LuAlO3 (R3c) by HSE06@PBE => calculated E_g^dir 6.977 eV
Co6PtNi (P-6m2) by DFT-LDA (remark: doubtful: it includes the strain energy of another functional's geometry) => formation enthalpy -0.02 eV/atom